r2SCAN+rVV10 predicts that Sr₄CaSb₄ [Cmce] has a volume of 34.2 Å³/atom.

GGA-PBE predicts that Mn₂Pd [I4/mmm] has a volume of 14.2 Å³/atom.

HSE gives Sr₂NI [R3̄m] a computed least direct gap of 2.84 eV.

r2SCAN+rVV10 gives NaCrGe₂O₆ [C2/c] (remark: the magnetic order is undecided) a net magnetic moment of 0.30 μB/atom.

GGA-PBE predicts that SrLaTe₂ [R3̄m] has a computed band gap of 0.00 eV.

GGA-PBE predicts that Ba₂AlSbO₆ [Fm3̄m] has a volume of 13.0 Å³/atom.

r²SCAN gives SiO₂ [I4̄3m] a density of 1.77 g/cm³, an energy above competing phases of 16 meV/atom and a cohesive energy of 6.46 eV/atom. In experiments on SiO2 (amorphous, fused quartz fiber), the density is 2.2 g/cm³. In experiments on SiO2 (phase not stated), the cohesive energy is 433 kcal/mol.

r²SCAN gives Rh₂VSi [I4/mmm] a density of 9.00 g/cm³ and a cohesive energy of 5.73 eV/atom.

r²SCAN predicts that FeB₃ [C2/m] (remark: the magnetic order is undecided) has a largest atomic moment of 0.69 μB, a magnetisation of 0.00 T, a size of the spin polarisation at Fermi level of 0.0 % and a lead of parallel spins over the best other order of -3 meV per magnetic atom.

r²SCAN predicts that FeNiGe [Cmcm] has a net magnetic moment of 0.88 μB/atom.

HSE predicts that Pt₂BPS₂ [P2₁] has a net magnetic moment of 0.00 μB/atom.

r2SCAN+rVV10 gives Tl₂Ag₂HfSe₄ [C2/m] a volume of 24.7 Å³/atom.

r²SCAN gives Al₂CrTe₄ [I4/m] a formation energy of -0.46 eV/atom.

r2SCAN+rVV10 predicts that RbNb₃S₆ [P6̄2m] has a largest atomic moment of 0.12 μB, a magnetisation of 0.03 T and a size of the spin polarisation at Fermi level of 30 %.

r²SCAN gives NiCo₂Mn₃O₈ [C2/m] a formation energy of -1.73 eV/atom.

r2SCAN+U predicts that AgZnMo₂F₁₆ [I4/m] has a largest atomic moment of 0.46 μB, a magnetisation of 0.03 T, a size of the spin polarisation at Fermi level of 100 % and a lead of parallel spins over the best other order of 24 meV per magnetic atom.

r2SCAN+rVV10 predicts that RbHoS₂ [R3̄m] has a formation energy of -2.18 eV/atom.

r²SCAN gives Li6Ca3Mg2O8 [R-3m] a net magnetic moment of 0.00 μB/atom.

GGA-PBE gives Cs₅GdTeSe₃ [Pmn2₁] a formation energy of -1.28 eV/atom.

r²SCAN predicts that Gd₂Th₃O₉ [P3̄m1] has a largest atomic moment of 6.85 μB, a magnetisation of 0.00 T and a lead of parallel spins over the best other order of -1 meV per magnetic atom.

r2SCAN+rVV10 gives RhI2Br [C2/m] a volume of 30.6 Å³/atom.

r2SCAN+D4 gives (P₃N₃Br₆)(Br₂) [Cm] a computed band gap of 2.78 eV.

r²SCAN gives Rb₄RhO₄ [I4/m] a formation energy of -1.27 eV/atom.

r²SCAN gives Eu₂Ga₃Si [P6/mmm] a density of 6.52 g/cm³, an energy above competing phases of -18 meV/atom, a cohesive energy of 3.58 eV/atom and a states at Fermi level of 0.62 per eV per atom.